DFT results

DFT-PBEsol predicts that trigonal Mg₄CdZnO₆ in P-3m1, #164 has a volume of 10.0 Å³/atom.
DFT-PBEsol gives tetragonal Th₄N₄BrF₃ in I4mm, #107 a volume of 17.3 Å³/atom.